{"formula": "IrCo5", "sg": "No. 189", "case": "Zn at the Co position (next to 9 Co and 3 Ir), sublattice concentration 1/30", "xc": "PBEsol", "remark": "doubtful", "net spin moment of the cell [μB]": 46.87}
{"formula": "H3Fe2O3Cl", "sg": "R-3m", "case": "Cu substituting for Fe (4-fold site), 1 in 8", "xc": "r2SCAN", "net spin moment of the cell [μB]": 29, "largest spin moment on one atom [μB]": 3.684}